* TiN(100) surface carrying 1.4 adsorbed sulfur atoms per nm², with no adsorbates beforehand, reaction 1/2 S2(g) → S(surface), 0.71 nm^2 surface supercell: RPBE//r2SCAN+rVV10 (remark: not checked against measurements; a rebuilt layer, which a real surface needn't reach) integral reaction energy at this coverage, averaged from zero coverage -1.31 eV
* HfO2/SiO2 dielectric stack on the (001) surface of Si0.75Ge0.25 constrained in plane to the Si lattice constant, Si atom (bonded to 1 O at 1.68 Å, 1 N at 1.70 Å, 1 Si at 2.31 Å and 1 Ge at 2.33 Å; bonded to the added N; 0.7 Å into the Si0.75Ge0.25 from the Si0.75Ge0.25/SiO2 interface at the channel's upper face) at a Si dangling bond (backed by one Ge, one O and one Si) with added NH2 (charge 0; 0.3 Å into the amorphous SiO2 from the Si0.75Ge0.25/SiO2 interface at the channel's upper face) in a stack: HSE06 ΔSCF (remark: atoms' shifts narrowly missed their lab check; one small model of the interface; the alloy is an ordered stand-in; the frozen core made Si's shifts 12% too large in test molecules) Si 2p core-level shift relative to the mean binding energy inside defect-free Si0.75Ge0.25 1.09 eV
* GaAs (F-43m), substitutional Sn on the Ga site at the Ga-core 30° Shockley partial, Burgers vector 1/6⟨112⟩, line along ⟨110⟩, glide plane (111), core structure: glide set, with its core atoms paired along the line, one defect per 16.0 Å of line: HSE06 on r2SCAN geometries (remark: not checked against measurements) most stable charge state at the dislocation core with the Fermi level at mid-gap 1 e, thermodynamically stable defect charge state in bulk, midgap Fermi level 1 e
* a-Sn-Zn-O (Sn:Zn = 1:2) containing an H_i defect: HISS (remark: a learned potential made the glass; not checked against measurements; only 6 of 18 sites gave a value; in r2SCAN it would probably ionise first at some sites) σ of the lowest single-hop energy barrier over sites, metal-bound H → hydroxyl, charge -1 0.30 eV
* monoclinic HfO2, Sc(Hf)-Cu(i) pair, M_tot = 0 μ_B at q = +2, M_tot = 1 μ_B at q = +1: DD-r2SCAN (remark: the host also self-traps holes; such barriers missed their lab check, and real ones can be far lower) classical hole trapping barrier from configuration-coordinate potential energy curves, defect charge +1 before capture 0.00 eV, Marcus activation energy for hole capture by the defect in charge state +1 0.00 eV
* gas-phase abstraction Ir(cod)Cp + CH3 → Ir(cyclo[CH2CH2CHCHCH2CHCHCH])Cp + CH4, cod: 1,5-cyclooctadiene: r2SCAN-D4//ωB97X-D3(BJ) (remark: the same calculation in ωB97M-V missed its lab check on activation energies) 298 K activation enthalpy for the doublet channel measured from the separated-reactant asymptote 17.9 kJ/mol
* gaseous SiH3(hmds), name: (bis(trimethylsilyl)amino)silane: binary-encounter-Bethe (BEB) theory on Hartree-Fock orbitals with an ωB97M-V threshold (remark: this method missed its lab check) total electron-impact ionization cross section at the peak 29.0 Å²
* wurtzite AlN, C(N)-C(N) pair, charge -1, spin 1/2, about Cs symmetry, nucleus: C with 4 Al at 1.91 to 1.97 Å, part of the defect and with the most spin: hybrid DFT (HSE06) isotropic HFCC for ¹³C 36.9 MHz, dipolar ¹³C hyperfine coupling constant T (A∥ = a_iso + 2T) 36.6 MHz, ∫(ρ↑ − ρ↓) dV over the atom's Voronoi cell 0.385 electrons, PAW-sphere s spin population of the atom 0.012 electrons, PAW-sphere p spin population of the atom 0.209 electrons
* gaseous Pd(PMe3), name: (trimethylphosphine)palladium: G0W0@ωB97X-D3(BJ)//ωB97X-D3(BJ) (remark: not checked against measurements) IE of occupied level 1, numbered from the top with degenerate levels merged 6.7 eV, IE of occupied level 2, numbered from the top with degenerate levels merged 7.5 eV, IE of occupied level 3, numbered from the top with degenerate levels merged 7.9 eV, IE of occupied level 4, numbered from the top with degenerate levels merged 10.6 eV, IE of occupied level 5, numbered from the top with degenerate levels merged 11.8 eV, IE of occupied level 6, numbered from the top with degenerate levels merged 13.6 eV
* Al3Ir (P6_3/mmc), O(i)-V(Ir) pair: LAK + defect scattering theory (remark: not checked against measurements; the lattice has imaginary phonons in one or more functionals; a host atom left its site as it relaxed; may depend on the cell's size) orientationally averaged specific residual resistivity (dilute limit) 91.2 μΩ cm per at.%
* reaction Al(CH3O)(CH3)* → Al(CH3)* + CH3O* on Al-terminated D0₂₃-ZrAl3(110): optB88-vdW//rev-vdW-DF2 (remark: the same calculation in rev-vdW-DF2 missed its lab check) energy barrier for the surface reaction from the adsorbed initial state 0.61 eV
* HfB2 (P6/mmm), Mo migration by the interstitial mechanism: PBEsol on r2SCAN geometries (remark: not checked against measurements; may not be converged with the cell's size; a lower path may be missing) solution energy at the highest saddle point, relative to bulk Mo 15.00 eV